DFT results

According to r2SCAN+rVV10 shifted to the HSE06 gap, Bi5O7F in C2/m has a static index of refraction (electronic only) of 2.27, a high-frequency relative permittivity of 5.13, an index of refraction at 589 nm of 2.36, a long-wavelength birefringence of 0.048, a birefringence at 589 nm of 0.057 and a ν_d of 17.
According to r²SCAN, Ir-193 Moessbauer spectrometry of Y2IrAu in Fm-3m has an Ir isomer shift relative to Ir metal of 1.74 mm/s and a QS(Ir) of 0.00 mm/s.
According to r²SCAN, beta-Sr2SiO4 in P21/c has a conduction-band effective mass 29° off the bc-plane normal of 0.42 m_e, an effective mass of electrons at an angle of 29° to the crystallographic c axis of 0.45 m_e and an electron effective mass along b of 0.50 m_e.
At the r2SCAN+rVV10 level, RbF·2H2O in Pmc2_1 shows an effective electron mass in the c direction of 0.53 m_e, an electron effective mass m_e* along the a direction of 0.54 m_e and an electron effective mass along b of 0.55 m_e.
According to r²SCAN, Zr3MoAl8 in R3m has a density of electronic states at ε_F of 0.36 per eV per atom.
According to r2SCAN+rVV10, YSnSe in P4/nmm has a shortest Sn–Sn distance of 2.87 Å and a nearest-neighbour Y–Se distance of 2.94 Å.
According to r2SCAN+U+rVV10, manganese tetrafluoride in Pnma has an energy above the convex hull of 38 meV per atom and a density of 3.36 g/cm³.
At the r²SCAN level, Sr5Mg4Ga4 in I4/m shows a PDOS(E_F) of strontium 4d orbitals per eV per atom of Sr of 0.56, a PDOS(E_F) of gallium 4s orbitals per eV per atom of Ga of 0.017 and a PDOS(E_F) of gallium 4p orbitals per eV per atom of Ga of 1.24.
At the r²SCAN level, Ti6Pd5Pt in Immm shows a nearest-neighbour Ti–Pt distance of 2.76 Å and a nearest-neighbour Ti–Pd distance of 2.77 Å.
At the r2SCAN+rVV10 level, C16H12CoN2O4 in Cc shows an elastic constant C44 of 5.2 GPa, an elastic constant C55 of 4.8 GPa, an elastic constant C66 of 7.0 GPa, an elastic constant C15 of -4.9 GPa, an elastic constant C25 of -4.0 GPa and an elastic constant C35 of 0.5 GPa.
At the r²SCAN level, Pd2AgGa8 in C2/m shows an imaginary part of the interband dielectric function at 0.5 eV of 90, an imaginary part of the interband dielectric function at 0.75 eV of 89, an imaginary part of the interband dielectric function at 1 eV of 70, an imaginary part of the interband dielectric function at 1.25 eV of 56, an imaginary part of the interband dielectric function at 1.5 eV of 47 and an imaginary part of the interband dielectric function at 2 eV of 33.
At the r2SCAN+rVV10 level, Ca2PbCdCl8 in P2/m shows a formation energy per atom of -2.09 eV per atom.
At the r²SCAN level, Sr2TaNb4O9 in P4/mmm shows a R at λ = 450 nm of 23 %, a R at λ = 550 nm of 39 %, a R at λ = 633 nm of 31 % and a R at λ = 650 nm of 31 %.
According to r²SCAN, Y2Mg2Zn15 in R-3m has an electron occupation of the 4d subshell per yttrium atom of 3.0, a DOS-weighted average of E − E_F over occupied Y 4d states of -2.01 eV, an electron occupation of the 3d subshell per zinc atom of 10 and a DOS-weighted average of E − E_F over occupied Zn 3d states of -7.76 eV.
At the HSE06 level, Ca6Si6O17(OH)2 xonotlite in P-1 shows a theoretical bandgap of 6.25 eV.
According to r2SCAN+rVV10, La2WTe6O18 in P3c1 has a volume of 14.9 Å3/atom.